We ran r2SCAN+rVV10 on the reaction N-H* + Ru(EtCp)2 → N-Ru(EtCp)* + EtCpH (Ru(EtCp)2 = bis(ethylcyclopentadienyl)ruthenium) at a full inhibitor layer of methanesulfonic acid (bound by MeSO3H + NH2* → CH3SO3* + NH3; 3.4 per nm²), less one molecule per cell, on non-crystalline Si3N4 with 4.3 surface NH2 and 4.3 surface NH per square nanometer (1.16 nm² cell) (remark: a spectator ligand has slipped on or left its metal; an unconfirmed saddle; one patch of a glass that a learned potential made; the slab has a lower form) and found that its Bader charge of the reacting N atom at the transition state is -1.70 e, its Bader charge of the reacting H atom at the transition state is 0.02 e, its Bader charge of the reacting Ru atom at the transition state is 0.89 e and its Bader charge of the reacting C atom at the transition state is -0.06 e.